Calculated properties

Sr$_{2}$Y$_{2}$O$_{5}$ in Cmcm, no. 63 by DFT-HSE06 => computed smallest direct band-gap energy E$_{g}$,dir 4.84 eV
AuIn2 in Fm-3m, (111) surface, slab: large by the study of adsorption in BEEF-vdW (on RPBE's structures) => BEEF-vdW uncertainty in the adsorption energy of COOH 0.18 eV, BEEF-vdW uncertainty in the adsorption energy of HCOO 0.33 eV, BEEF-vdW ensemble uncertainty in the adsorption energy difference between COOH and HCOO 0.26 eV
Ru$_{5}$Rh$_{4}$ in I4/mmm, no. 139 by DFT-r2SCAN => rigidity modulus 196 GPa, modulus of elasticity 486 GPa
MgHg$_{4}$Te$_{5}$ in I$\bar{4}$m2, no. 119 by the study of doping limits (r2SCAN+rVV10, against HSE06's band edges) => n-type dopability limit below the conduction-band minimum (CBM) -0.42 eV, p-type Fermi level limit above E$_{v}$ -0.12 eV, higher of the two doping limits, each measured into the gap from its band edge -0.12 eV